Simulation summary

AuBiSbF₁₂ [No. 1] was studied in r2SCAN+D3(BJ), where its density equals 5.781 g/cm³, its mean distance to the nearest neighbour equals 1.965 Å, its lattice constant a equals 5.031 Å, its lattice constant b equals 5.426 Å, its lattice constant c equals 8.687 Å and its mean distance from Sb to its 6 nearest neighbours equals 1.910 Å.

Mn₃FeSe₄F₄ [No. 156] was studied in rev-vdW-DF2, where its density equals 4.959 g/cm³, its mean distance to the nearest neighbour equals 2.236 Å, its lattice constant a equals 6.617 Å, its lattice constant c equals 5.410 Å, its mean distance from Mn to its 3 nearest neighbours equals 2.131 Å and its mean distance from Fe to its 3 nearest neighbours equals 2.249 Å.

Hg2Mg7ZnSe2Te8 [Cm] was studied in GGA-PBEsol, where its density equals 4.769 g/cm³, its mean distance to the nearest neighbour equals 2.696 Å, its lattice constant a equals 36.48 Å, its lattice constant b equals 4.477 Å, its lattice constant c equals 7.760 Å and its β of the conventional cell equals 94.06 °.

Within HSE, BaMg₂Te₂S [No. 44] is found to have a density of 4.437 g/cm³, a mean distance to the nearest neighbour of 2.787 Å, a mean distance from S to its 2 nearest neighbours of 2.561 Å and a mean distance from Te to its 2 nearest neighbours of 2.808 Å.

Within r2SCAN+D3(BJ), Hf₂PtS₂TeSe₃ [No. 8] is found to have a density of 7.500 g/cm³, a mean distance to the nearest neighbour of 2.538 Å, a lattice constant a of 14.18 Å, a lattice constant b of 3.719 Å, a lattice constant c of 8.647 Å and a β of the conventional cell of 107.8 °.

NbVRh2In [I4mm] was studied in r²SCAN, where its density equals 9.731 g/cm³, its mean distance to the nearest neighbour equals 2.662 Å, its mean distance from V to its 8 nearest neighbours equals 2.646 Å and its mean distance from Nb to its 8 nearest neighbours equals 2.723 Å.

Co₂Cu₂In₂BiSb [No. 6] was studied in r²SCAN, where its density equals 9.734 g/cm³, its mean distance to the nearest neighbour equals 2.595 Å, its lattice constant a equals 5.252 Å, its lattice constant b equals 3.970 Å, its lattice constant c equals 6.590 Å and its β of the conventional cell equals 90.74 °.

Within r²SCAN, Ta8Pb [I4/mmm] is found to have a density of 16.34 g/cm³, a mean distance to the nearest neighbour of 2.831 Å and a mean distance from Ta to its 14 nearest neighbours of 3.083 Å.

Cd₄PdPtCu₆ [No. 166] was studied in r²SCAN, where its density equals 10.31 g/cm³, its mean distance to the nearest neighbour equals 2.628 Å, its lattice constant a equals 4.919 Å, its lattice constant c equals 26.10 Å and its mean distance from Cd to its 16 nearest neighbours equals 2.999 Å.

ordered Sc₃Mg₀.₅Zn₀.₅O [No. 225] was studied in r²SCAN, where its density equals 3.782 g/cm³, its mean distance to the nearest neighbour equals 2.389 Å, its lattice constant a equals 8.825 Å, its mean distance from Zn to its 12 nearest neighbours equals 3.120 Å and its mean distance from Mg to its 12 nearest neighbours equals 3.120 Å.

Within GGA-PBEsol, ZnGeO₃ ilmenite is found to have a density of 6.229 g/cm³, a mean distance to the nearest neighbour of 1.903 Å, a lattice constant a of 4.984 Å, a lattice constant c of 13.83 Å and a mean distance from Ge to its 6 nearest neighbours of 1.911 Å. In the lab, ZnGeO3 (R-3) shows a = 4.957, c = 13.86 Å (ilmenite type, high-pressure phase).

Mg3MnSn2Br18 [P-1] was studied in r²SCAN, where its density equals 4.459 g/cm³, its mean distance to the nearest neighbour equals 2.593 Å, its lattice constant a equals 7.067 Å, its lattice constant b equals 9.668 Å, its lattice constant c equals 11.40 Å and its mean distance from Sn to its 6 nearest neighbours equals 2.636 Å.

Within r²SCAN, AgInTeSe [No. 4] is found to have a density of 5.725 g/cm³, a mean distance to the nearest neighbour of 2.654 Å, a lattice constant a of 7.634 Å, a lattice constant b of 7.300 Å, a lattice constant c of 8.936 Å and a β of the conventional cell of 90.01 °.

Within r²SCAN, ordered SrCuSc₀.₇₅Al₀.₂₅N [No. 107] is found to have a density of 4.449 g/cm³, a mean distance to the nearest neighbour of 2.217 Å, a lattice constant a of 5.488 Å, a lattice constant c of 20.39 Å, a mean distance from Al to its nearest neighbour of 1.793 Å and a mean distance from Sc to its nearest neighbour of 1.931 Å.

Within GGA-PBEsol, FePtCuNi2 [Pm] is found to have a density of 11.97 g/cm³, a mean distance to the nearest neighbour of 2.481 Å, a lattice constant a of 4.499 Å, a lattice constant b of 2.595 Å, a lattice constant c of 10.37 Å and a β of the conventional cell of 98.39 °.

InAlGa₄PAs₅ [No. 8] was studied in r²SCAN, where its density equals 4.919 g/cm³, its mean distance to the nearest neighbour equals 2.438 Å, its lattice constant a equals 17.59 Å, its lattice constant b equals 4.038 Å, its lattice constant c equals 8.073 Å and its β of the conventional cell equals 103.3 °.

CrW₅B₈ [No. 5] was studied in GGA-PBEsol, where its density equals 13.47 g/cm³, its mean distance to the nearest neighbour equals 2.010 Å, its lattice constant a equals 4.366 Å, its lattice constant b equals 13.69 Å, its lattice constant c equals 4.365 Å and its β of the conventional cell equals 91.67 °.

Within r²SCAN, Ru4CoNi3Al8 [I4/mmm] is found to have a density of 7.124 g/cm³, a mean distance to the nearest neighbour of 2.512 Å, a lattice constant a of 8.155 Å, a lattice constant c of 5.995 Å, a mean distance from Co to its 8 nearest neighbours of 2.497 Å and a mean distance from Ni to its 8 nearest neighbours of 2.542 Å.

AgScO2 [C2/m] was studied in r²SCAN, where its density equals 5.532 g/cm³, its mean distance to the nearest neighbour equals 2.086 Å and its mean distance from Sc to its 6 nearest neighbours equals 2.121 Å.

Li₃Hg₂In₃Se₃S₅ [No. 1] was studied in HSE, where its density equals 4.865 g/cm³, its mean distance to the nearest neighbour equals 2.487 Å, its lattice constant a equals 5.847 Å, its lattice constant b equals 5.899 Å, its lattice constant c equals 11.52 Å and its mean distance from Se to its 4 nearest neighbours equals 2.582 Å.

Within r²SCAN, Mn₄Co₈Pb₃Sb [No. 221] is found to have a density of 10.77 g/cm³, a mean distance to the nearest neighbour of 2.589 Å, a lattice constant a of 6.047 Å, a mean distance from Pb to its 8 nearest neighbours of 2.639 Å and a mean distance from Sb to its 8 nearest neighbours of 2.558 Å.

HfTi₄W [No. 65] was studied in r²SCAN, where its density equals 8.555 g/cm³, its mean distance to the nearest neighbour equals 2.751 Å, its lattice constant a equals 4.677 Å, its lattice constant b equals 14.35 Å, its lattice constant c equals 3.203 Å and its mean distance from Ti to its 12 nearest neighbours equals 2.973 Å.

Within r²SCAN, ordered Mg₀.₅Zn₂.₅BN₃ [No. 139] is found to have a density of 5.219 g/cm³, a mean distance to the nearest neighbour of 1.731 Å, a lattice constant a of 4.313 Å, a lattice constant c of 15.63 Å, a mean distance from Mg to its 4 nearest neighbours of 2.156 Å and a mean distance from Zn to its 4 nearest neighbours of 2.163 Å.

Within GGA-PBEsol, BaSr3Sb4H4 [P1] is found to have a density of 4.908 g/cm³, a mean distance to the nearest neighbour of 2.207 Å, a lattice constant a of 5.254 Å, a lattice constant b of 8.172 Å, a lattice constant c of 8.233 Å and a mean distance from Ba to its 2 nearest neighbours of 2.796 Å.

Sr3CoRh2Ir3Ge6 [F222] was studied in r²SCAN, where its density equals 9.048 g/cm³, its mean distance to the nearest neighbour equals 2.583 Å, its lattice constant a equals 5.894 Å, its lattice constant b equals 10.85 Å, its lattice constant c equals 17.68 Å and its mean distance from Rh to its 4 nearest neighbours equals 2.467 Å.

Within r²SCAN, Ge₂Sb₃O₁₀ [No. 12] is found to have a density of 6.207 g/cm³, a mean distance to the nearest neighbour of 1.943 Å, a lattice constant a of 5.313 Å, a lattice constant b of 13.97 Å, a lattice constant c of 4.871 Å and a β of the conventional cell of 97.25 °.

Ta₃Mo₃Si₈ [No. 38] was studied in r²SCAN, where its density equals 8.693 g/cm³, its mean distance to the nearest neighbour equals 2.629 Å, its lattice constant a equals 4.589 Å, its lattice constant b equals 4.588 Å, its lattice constant c equals 19.15 Å and its mean distance from Mo to its 10 nearest neighbours equals 2.710 Å.

Within r²SCAN, Hf₈Co₄Cu₃Rh [No. 139] is found to have a density of 12.46 g/cm³, a mean distance to the nearest neighbour of 2.752 Å, a lattice constant a of 6.388 Å, a lattice constant c of 12.78 Å, a mean distance from Rh to its 14 nearest neighbours of 2.967 Å and a mean distance from Cu to its 14 nearest neighbours of 2.960 Å.

Within HSE, ordered Sr₀.₅Ca₁.₅Si₀.₇₅Ge₀.₂₅ [No. 6] is found to have a density of 2.708 g/cm³, a mean distance to the nearest neighbour of 3.067 Å, a lattice constant a of 7.910 Å, a lattice constant b of 4.885 Å, a lattice constant c of 9.085 Å and a β of the conventional cell of 89.99 °.

Within r²SCAN, In₂Sn₂BiSb [No. 115] is found to have a density of 6.697 g/cm³, a mean distance to the nearest neighbour of 3.164 Å, a mean distance from Bi to its 4 nearest neighbours of 3.227 Å and a mean distance from Sb to its 4 nearest neighbours of 3.132 Å.

Within r²SCAN, La8P4Se3 [C2/m] is found to have a density of 5.487 g/cm³, a mean distance to the nearest neighbour of 2.987 Å, a lattice constant a of 12.10 Å, a lattice constant b of 12.13 Å, a lattice constant c of 8.558 Å and a β of the conventional cell of 134.8 °.

MgRuO₃ [No. 182] was studied in GGA-PBEsol, where its density equals 5.295 g/cm³, its mean distance to the nearest neighbour equals 2.017 Å, its lattice constant a equals 5.017 Å, its lattice constant c equals 4.989 Å and its mean distance from Mg to its 6 nearest neighbours equals 2.140 Å.